Calculated properties

Q: What does DFT (LDA) give for Mg2ZnAs2P4 in P-42m?
A: The density of states within about 0.4 eV of the Fermi level is 0.265 states/eV per atom.

Task: estimate the DFT-PBE result for the point defect Bi_{P} in MoP in P3m1 (1-in-18 replacement).
Answer: density of states within about 0.4 eV of the Fermi level 0.425 states/eV per atom

Task: estimate the DFT (LDA) result for the point defect I_{Se} (next to 1 Cu and 3 In) in CuInSe2 in R3m (dopant: I, 12.5%).
Answer: density of states within about 0.4 eV of the Fermi level 0.242 states/eV per atom

In experiments on Fe0.6Ni0.4 (alloy, Fm-3m), the ordered moment is 2.44 μB (polycrystal, for Fe, 298 K, disordered, neutron scattering).
Task: estimate the DFT-PBE result for Fe3Ni2 in P4/mmm.
Answer: density of states within about 0.4 eV of the Fermi level 0.796 states/eV per atom, spin polarisation near the Fermi level -21.18 % and largest spin moment on one atom 2.564 μB